Relaxed structures from a DFT study of Li on Zn's site at the S core of the 30° Shockley partial in ZnS (F-43m)

They can include metastable forms and reference structures, such as a clean host or a free molecule. Learned potentials proposed many of the starting structures, and made any amorphous part.

The defect in the dipole's cell (LiS288Zn287, net moment 1 μB), relaxed in r2SCAN:
576
Lattice="20.4859 -18.6917 0.9476 19.2474 18.6917 -1.1336 0 0 15.2456" pbc="T T T"
Zn 12.665 9.671 -0.473
Zn 25.9 9.761 -0.528
S 12.692 12.038 -0.465
S 25.898 12.071 -0.489
S 21.554 5.835 -0.365
Zn 17.096 6.573 -0.369
Zn 23.73 6.637 -0.424
S 17.101 8.92 -0.402
S 23.714 8.957 -0.444
Zn 19.297 9.704 -0.396
S 19.316 12.042 -0.379
Zn 14.91 12.792 -0.393
Zn 21.516 12.84 -0.406
Zn 21.611 3.508 -0.278
S 21.553 15.171 -0.343
Zn 17.183 15.931 -0.305
S 24.027 -0.399 -0.068
Zn 19.616 0.392 -0.077
Zn 26.153 0.442 -0.101
S 11.017 -0.572 -0.001
S 17.459 -0.403 -0.047
Zn 13.107 0.368 -0.016
S 22.008 -3.5 0.102
Zn 17.571 -2.725 0.112
Zn 24.199 -2.738 0.118
S 15.405 -3.53 0.202
S 28.751 -3.44 0.219
Zn 15.451 -5.844 0.266
Zn 28.738 -5.83 0.303
S 13.279 -6.677 0.397
Zn 11.058 -2.811 0.399
Zn 30.992 -2.782 0.537
Zn 8.856 -5.852 0.553
S 8.848 -3.549 0.626
S 35.445 -3.549 0.624
Zn 4.513 -2.711 0.739
S 31.181 -0.401 0.807
S 37.777 -0.417 0.755
Zn 9.067 0.364 0.81
Zn 35.609 0.377 0.801
S 4.572 -0.38 0.852
Zn 2.413 0.413 0.91
S 35.745 2.706 0.983
S 9.327 2.69 1.136
Zn 4.816 3.526 1.075
Zn 31.47 3.6 1.113
S 31.448 5.894 1.184
Zn 7.12 6.602 1.211
Zn 29.256 0.627 1.317
S 29.255 2.872 1.348
Zn 11.614 3.363 1.418
S 11.555 5.756 1.389
Zn 27.02 6.688 1.355
S 13.774 8.9 1.444
S 27.013 8.991 1.368
Zn 24.813 12.869 1.427
S 18.244 5.823 1.546
S 24.853 5.859 1.479
Zn 13.76 6.532 1.473
Zn 20.428 6.608 1.538
S 20.415 8.94 1.508
Zn 15.978 9.673 1.498
Zn 22.606 9.737 1.468
S 16.009 12.024 1.514
S 22.614 12.063 1.492
Zn 18.217 12.81 1.53
S 16.149 2.703 1.628
S 22.737 2.72 1.639
Zn 18.318 3.488 1.642
Zn 24.884 3.545 1.557
S 18.266 15.151 1.594
Zn 20.478 15.957 1.574
S 20.734 -0.398 1.846
S 27.326 -0.382 1.832
Zn 16.333 0.379 1.844
Zn 22.894 0.397 1.821
S 14.19 -0.431 1.92
S 23.07 -15.945 2.016
S 18.69 -3.507 2.029
S 25.358 -3.484 2.041
Zn 20.871 -2.728 1.996
Zn 18.707 -15.177 2.055
S 18.763 -12.847 2.128
S 25.368 -12.822 2.1
Zn 20.972 -12.054 2.093
S 20.987 -9.718 2.121
Zn 23.193 -8.942 2.118
S 23.186 -6.598 2.092
Zn 18.747 -5.833 2.103
Zn 25.39 -5.84 2.124
Zn 27.566 -2.752 2.088
Zn 14.281 -2.741 2.103
Zn 14.413 -12.044 2.219
S 27.617 -9.725 2.178
Zn 16.588 -8.94 2.177
S 16.559 -6.621 2.174
S 29.847 -6.602 2.228
S 14.394 -9.736 2.272
Zn 29.835 -8.978 2.272
Zn 12.165 -5.882 2.299
S 12.135 -3.592 2.297
Zn 9.971 -8.938 2.394
S 9.956 -6.636 2.444
Zn 32.076 -5.89 2.383
S 32.114 -3.522 2.446
Zn 34.355 -2.779 2.532
Zn 7.802 -2.692 2.549
S 5.591 -3.504 2.627
S 7.852 -0.375 2.668
S 34.486 -0.428 2.695
Zn 5.709 0.419 2.744
Zn 32.357 0.424 2.735
Zn 38.884 0.388 2.671
S 1.323 -0.395 2.813
Zn 34.698 3.519 2.898
S 32.483 2.733 3.002
S 5.929 2.752 2.97
Zn 8.201 3.462 3.025
S 8.215 5.824 3.126
Zn 30.351 6.68 3.104
S 28.144 5.927 3.25
S 10.452 8.922 3.242
Zn 28.119 3.641 3.266
Zn 10.45 6.545 3.271
Zn 12.668 9.669 3.341
Zn 25.901 9.764 3.284
S 12.692 12.034 3.346
S 25.897 12.074 3.322
S 12.769 2.675 3.412
S 14.907 5.803 3.403
S 21.554 5.834 3.448
Zn 17.104 6.575 3.443
Zn 23.73 6.638 3.388
S 17.1 8.92 3.409
S 23.714 8.958 3.368
Zn 19.298 9.705 3.414
S 19.318 12.043 3.432
Zn 14.91 12.79 3.419
Zn 21.52 12.842 3.404
S 26.009 2.748 3.468
Zn 14.96 3.455 3.49
Zn 21.616 3.508 3.539
S 21.563 15.174 3.468
Zn 17.183 15.929 3.507
S 19.449 2.713 3.564
S 24.026 -0.399 3.742
Zn 19.605 0.387 3.739
Zn 26.153 0.444 3.709
S 10.968 -0.541 3.803
S 17.441 -0.403 3.776
Zn 13.02 0.363 3.793
Zn 21.991 -15.167 3.926
S 22.008 -3.5 3.912
Zn 17.561 -2.726 3.928
Zn 24.199 -2.737 3.929
S 19.777 -15.968 3.954
S 22.059 -12.829 3.996
Zn 17.684 -12.056 4.041
Zn 24.277 -12.051 4.004
S 24.3 -9.704 4.027
Zn 19.884 -8.943 4.028
S 19.864 -6.611 4.009
S 26.523 -6.585 4.04
Zn 22.06 -5.838 3.992
S 15.388 -3.519 4.022
S 28.751 -3.44 4.031
S 15.48 -12.853 4.113
S 17.685 -9.73 4.076
Zn 26.516 -8.947 4.072
Zn 15.444 -5.835 4.082
Zn 28.737 -5.829 4.116
Zn 13.287 -8.944 4.184
S 13.26 -6.638 4.211
Zn 11.033 -2.745 4.223
S 11.081 -9.709 4.287
Zn 30.992 -2.781 4.349
Zn 8.854 -5.844 4.362
S 35.445 -3.55 4.435
S 8.84 -3.543 4.435
Zn 4.525 -2.706 4.546
S 31.181 -0.401 4.618
S 37.776 -0.419 4.567
Zn 9.081 0.383 4.623
Zn 35.609 0.376 4.612
S 4.614 -0.372 4.656
Zn 2.443 0.41 4.719
S 35.745 2.705 4.793
Zn 4.833 3.523 4.875
Zn 31.471 3.602 4.924
S 9.307 2.711 4.963
S 31.448 5.896 4.995
Zn 7.116 6.61 5.022
Zn 29.256 0.628 5.127
S 29.256 2.873 5.158
S 11.552 5.772 5.207
Zn 27.021 6.692 5.166
S 27.014 8.994 5.179
Zn 24.814 12.871 5.239
Zn 11.568 3.392 5.251
S 24.854 5.86 5.29
Zn 13.763 6.538 5.299
S 13.774 8.902 5.259
S 20.412 8.938 5.32
Zn 15.981 9.674 5.312
Zn 22.604 9.737 5.279
S 16.01 12.025 5.325
S 22.615 12.064 5.303
Zn 18.218 12.81 5.342
S 16.115 2.703 5.427
Zn 24.887 3.546 5.37
S 18.237 5.819 5.359
Zn 20.425 6.605 5.351
S 18.269 15.151 5.405
Zn 20.482 15.957 5.382
S 22.741 2.719 5.452
Zn 18.297 3.483 5.451
S 27.327 -0.381 5.642
Zn 22.894 0.396 5.631
S 14.14 -0.41 5.737
S 20.735 -0.401 5.654
Zn 16.3 0.378 5.667
S 23.085 -15.946 5.821
S 18.688 -3.509 5.837
Zn 20.87 -2.731 5.807
Zn 18.705 -15.178 5.865
S 18.763 -12.848 5.938
S 25.371 -12.824 5.907
Zn 20.971 -12.053 5.904
S 20.987 -9.717 5.931
Zn 23.192 -8.941 5.929
S 23.186 -6.597 5.903
Zn 18.747 -5.835 5.913
Zn 25.39 -5.839 5.935
S 25.358 -3.483 5.851
Zn 27.566 -2.75 5.899
Zn 14.261 -2.723 5.924
Zn 14.412 -12.038 6.027
S 27.617 -9.72 5.984
Zn 16.589 -8.94 5.987
S 16.558 -6.622 5.98
S 29.849 -6.607 6.037
S 14.392 -9.729 6.075
Zn 29.838 -8.983 6.082
Zn 12.149 -5.84 6.123
S 12.1 -3.538 6.135
Zn 9.972 -8.931 6.206
Zn 32.076 -5.891 6.195
S 9.953 -6.627 6.256
S 32.114 -3.523 6.257
Zn 34.355 -2.78 6.343
S 5.594 -3.499 6.441
Zn 7.809 -2.704 6.363
S 7.904 -0.379 6.489
S 34.485 -0.429 6.506
Zn 32.357 0.424 6.545
Zn 38.89 0.387 6.478
S 1.332 -0.395 6.615
Zn 5.743 0.418 6.562
Zn 34.698 3.519 6.708
S 32.483 2.733 6.812
S 5.926 2.753 6.78
Zn 8.184 3.493 6.856
S 8.209 5.847 6.937
Zn 30.35 6.68 6.915
Zn 28.12 3.641 7.077
S 28.144 5.927 7.06
Zn 10.449 6.55 7.106
S 10.452 8.927 7.054
Zn 25.899 9.763 7.095
S 25.895 12.073 7.135
S 12.736 2.67 7.197
S 14.899 5.795 7.22
Zn 23.728 6.637 7.199
S 17.097 8.915 7.221
S 23.713 8.957 7.179
Zn 12.668 9.671 7.16
Zn 19.295 9.703 7.227
S 12.692 12.035 7.158
S 19.317 12.041 7.244
Zn 14.911 12.791 7.231
Zn 21.518 12.841 7.216
S 26.011 2.748 7.28
Zn 14.937 3.443 7.309
Zn 21.61 3.506 7.347
S 21.553 5.833 7.259
Zn 17.096 6.57 7.259
S 21.561 15.174 7.279
Zn 17.184 15.93 7.317
S 19.443 2.712 7.368
Zn 19.604 0.386 7.544
Zn 26.154 0.443 7.52
S 17.442 -0.404 7.576
S 24.028 -0.4 7.552
Zn 12.972 0.358 7.61
Zn 21.992 -15.167 7.728
S 22.009 -3.501 7.722
Zn 17.557 -2.727 7.735
Zn 24.2 -2.739 7.74
S 19.778 -15.969 7.761
S 22.06 -12.83 7.804
Zn 24.278 -12.051 7.813
S 24.3 -9.704 7.836
Zn 19.885 -8.944 7.839
S 19.866 -6.613 7.818
Zn 22.061 -5.839 7.804
S 15.385 -3.522 7.824
S 28.751 -3.439 7.84
S 15.48 -12.854 7.919
Zn 17.685 -12.057 7.851
S 17.686 -9.732 7.884
Zn 26.516 -8.945 7.883
S 26.523 -6.583 7.85
Zn 15.443 -5.837 7.888
Zn 28.737 -5.828 7.924
Zn 13.287 -8.946 7.988
S 13.259 -6.64 8.012
S 11.081 -9.71 8.097
Zn 11.027 -2.747 8.081
Zn 8.853 -5.849 8.179
S 35.446 -3.55 8.246
Zn 30.992 -2.781 8.16
S 8.838 -3.547 8.254
Zn 4.522 -2.707 8.36
S 11.048 -0.522 8.382
S 31.181 -0.401 8.428
S 37.779 -0.418 8.374
Zn 9.011 0.421 8.433
Zn 35.611 0.377 8.421
S 4.616 -0.374 8.46
Zn 2.444 0.408 8.524
S 35.747 2.706 8.603
Zn 4.811 3.526 8.678
Zn 31.47 3.6 8.735
S 9.278 2.733 8.771
S 31.447 5.893 8.804
Zn 7.115 6.617 8.845
Zn 29.256 0.627 8.938
S 29.256 2.872 8.97
S 11.546 5.758 9.022
Zn 27.019 6.688 8.977
S 27.012 8.99 8.99
Zn 11.573 3.356 9.1
S 24.853 5.858 9.101
Zn 13.751 6.529 9.122
S 13.772 8.898 9.072
S 20.412 8.937 9.131
Zn 15.977 9.671 9.126
Zn 22.602 9.736 9.09
S 16.009 12.023 9.137
S 22.611 12.062 9.115
Zn 24.809 12.867 9.052
S 16.121 2.7 9.229
Zn 24.885 3.545 9.18
S 18.238 5.819 9.171
Zn 20.423 6.605 9.162
Zn 18.217 12.809 9.153
S 18.267 15.151 9.216
Zn 20.479 15.958 9.194
S 22.738 2.719 9.261
Zn 18.294 3.483 9.258
Zn 22.897 0.396 9.44
S 20.738 -0.4 9.459
S 27.326 -0.383 9.454
Zn 16.324 0.376 9.483
S 23.07 -15.947 9.628
S 18.691 -3.511 9.642
Zn 20.871 -2.73 9.616
S 14.19 -0.43 9.552
Zn 18.709 -15.178 9.676
S 18.764 -12.848 9.749
S 25.368 -12.821 9.716
Zn 20.973 -12.055 9.716
S 20.988 -9.719 9.743
Zn 23.195 -8.943 9.743
S 23.187 -6.599 9.715
Zn 18.748 -5.836 9.722
Zn 25.391 -5.841 9.748
S 25.358 -3.485 9.663
Zn 27.566 -2.752 9.71
Zn 14.274 -2.73 9.741
Zn 14.413 -12.046 9.834
S 27.615 -9.714 9.796
Zn 16.59 -8.945 9.795
S 16.561 -6.627 9.785
S 29.848 -6.598 9.846
S 14.394 -9.739 9.876
Zn 29.837 -8.974 9.894
Zn 12.163 -5.883 9.945
Zn 9.97 -8.94 10.018
Zn 32.076 -5.888 10.007
S 12.129 -3.594 9.968
S 9.954 -6.637 10.069
S 32.114 -3.521 10.068
Zn 34.356 -2.778 10.154
Zn 7.798 -2.705 10.178
S 5.585 -3.505 10.256
S 7.855 -0.387 10.311
S 34.486 -0.428 10.316
Zn 38.889 0.388 10.287
S 1.33 -0.395 10.421
Zn 5.707 0.42 10.389
Zn 32.357 0.423 10.356
Zn 34.699 3.518 10.519
S 32.483 2.732 10.623
S 5.881 2.752 10.582
Zn 8.138 3.484 10.676
S 8.208 5.847 10.746
Zn 30.349 6.672 10.726
Zn 28.118 3.637 10.888
S 28.142 5.923 10.872
Zn 10.46 6.552 10.934
S 10.448 8.939 10.857
Zn 25.899 9.759 10.906
S 25.894 12.069 10.947
S 12.736 2.651 11.002
S 14.9 5.788 11.031
Zn 23.729 6.636 11.01
S 17.098 8.914 11.032
S 23.712 8.955 10.99
Zn 12.665 9.672 10.972
Zn 19.294 9.701 11.038
S 12.693 12.039 10.968
Zn 14.911 12.792 11.042
Zn 21.516 12.84 11.028
S 26.008 2.746 11.091
Zn 14.895 3.425 11.1
S 21.553 5.834 11.069
Zn 17.088 6.566 11.069
S 19.315 12.04 11.055
S 21.554 15.172 11.091
Zn 17.183 15.931 11.128
S 19.445 2.715 11.176
Zn 21.611 3.508 11.157
Zn 26.153 0.441 11.332
S 17.471 -0.407 11.386
S 24.027 -0.4 11.363
Zn 12.979 0.382 11.395
Zn 19.624 0.391 11.355
Zn 21.994 -15.168 11.544
S 22.008 -3.501 11.533
Zn 17.571 -2.728 11.545
S 19.778 -15.968 11.575
S 22.061 -12.831 11.617
Zn 24.281 -12.056 11.628
S 19.864 -6.612 11.629
Zn 22.06 -5.839 11.615
S 15.408 -3.538 11.632
Zn 24.199 -2.739 11.551
S 15.48 -12.855 11.73
Zn 17.685 -12.058 11.662
S 17.685 -9.732 11.696
S 24.302 -9.707 11.65
Zn 19.884 -8.944 11.65
Zn 26.52 -8.949 11.701
S 26.524 -6.585 11.664
Zn 15.453 -5.849 11.699
Zn 28.738 -5.83 11.738
S 28.751 -3.44 11.653
Zn 13.295 -8.98 11.798
S 13.28 -6.681 11.821
S 11.08 -9.72 11.909
Zn 11.044 -2.816 11.893
Zn 8.852 -5.856 11.99
Zn 30.992 -2.781 11.972
S 8.835 -3.554 12.066
S 35.445 -3.548 12.057
Zn 4.514 -2.709 12.175
S 11.006 -0.555 12.161
S 31.181 -0.401 12.24
S 37.777 -0.417 12.184
Zn 35.61 0.377 12.233
S 4.589 -0.377 12.282
Zn 2.425 0.411 12.34
Zn 8.92 0.421 12.261
S 35.745 2.707 12.416
S 9.202 2.689 12.541
Zn 4.821 3.52 12.507
Zn 31.47 3.597 12.546
S 31.447 5.89 12.617
Zn 7.124 6.601 12.657
Zn 29.256 0.625 12.75
S 29.255 2.87 12.782
S 11.55 5.793 12.821
Zn 27.019 6.685 12.789
S 27.011 8.987 12.802
Li 11.529 3.349 12.918
S 24.852 5.857 12.913
Zn 13.724 6.535 12.915
S 13.782 8.912 12.88
S 20.412 8.937 12.942
Zn 15.981 9.678 12.934
Zn 22.602 9.734 12.902
S 16.012 12.029 12.948
S 22.609 12.059 12.927
Zn 24.807 12.862 12.863
S 16.119 2.704 13.036
Zn 24.885 3.544 12.991
S 18.24 5.82 12.98
Zn 20.424 6.605 12.972
Zn 18.218 12.812 12.965
S 18.265 15.153 13.028
Zn 20.476 15.958 13.007
S 22.739 2.719 13.072
Zn 18.29 3.483 13.065
S 14.21 -0.435 13.325
S 20.742 -0.399 13.278
S 27.325 -0.383 13.266
Zn 16.338 0.384 13.271
Zn 22.9 0.397 13.254
S 23.07 -15.946 13.448
Zn 20.874 -2.729 13.429
Zn 18.708 -15.177 13.488
S 25.371 -12.826 13.533
Zn 20.972 -12.055 13.527
S 23.185 -6.599 13.526
Zn 18.75 -5.836 13.536
S 18.695 -3.51 13.459
S 25.357 -3.484 13.475
Zn 27.566 -2.753 13.522
Zn 14.291 -2.737 13.536
S 18.763 -12.847 13.561
Zn 14.414 -12.052 13.65
S 20.987 -9.718 13.555
S 27.619 -9.723 13.613
Zn 16.59 -8.947 13.61
Zn 23.194 -8.943 13.553
S 16.564 -6.629 13.603
Zn 25.39 -5.841 13.559
S 14.396 -9.746 13.697
Zn 29.842 -8.982 13.705
S 29.848 -6.603 13.66
Zn 12.176 -5.929 13.74
S 12.166 -3.648 13.748
Zn 9.969 -8.947 13.829
Zn 32.076 -5.889 13.818
S 9.956 -6.645 13.878
S 32.114 -3.521 13.88
Zn 34.356 -2.778 13.966
Zn 7.788 -2.709 13.993
S 5.579 -3.512 14.067
S 7.812 -0.397 14.146
S 34.487 -0.427 14.128
Zn 38.881 0.389 14.1
S 1.319 -0.394 14.238
Zn 5.681 0.421 14.207
Zn 32.357 0.423 14.169
Zn 34.699 3.518 14.333
S 5.897 2.749 14.42
S 32.483 2.732 14.436
Zn 8.178 3.452 14.447
Zn 30.349 6.672 14.538
S 8.214 5.821 14.568
Zn 28.118 3.638 14.7
S 28.142 5.923 14.684
Zn 10.461 6.55 14.683
S 10.448 8.935 14.683
S 14.909 5.798 14.832
S 12.832 2.624 14.882
S 26.008 2.747 14.903
Zn 14.963 3.442 14.943
S 19.445 2.716 14.987
S 19.775 -15.968 15.388
Zn 21.991 -15.167 15.358
S 22.06 -12.829 15.429
Zn 24.279 -12.055 15.437
S 19.864 -6.611 15.444
Zn 22.06 -5.838 15.427
S 15.48 -12.855 15.548
Zn 17.684 -12.057 15.476
S 17.684 -9.731 15.511
S 24.301 -9.706 15.461
Zn 19.884 -8.943 15.463
Zn 26.519 -8.949 15.509
S 26.524 -6.586 15.475
Zn 13.295 -8.977 15.616
S 11.081 -9.719 15.721
